DFT results

PBEsol run on ordered Mg0.5Hg0.5SnS2 (space group #10) finished: mean distance from the S site to its 6 nearest neighbours = 2.779 Å
r2SCAN run on PbSn4S5 (space group C2/m) finished: mean distance from the S site to its 6 nearest neighbours = 2.922 Å
HSE06 run on ZnSrSO5 (space group #15) finished: mean distance from the S site to its 6 nearest neighbours = 1.685 Å
r2SCAN run on AgYSr2S4 (space group #10) finished: mean distance from the S site to its 6 nearest neighbours = 2.902 Å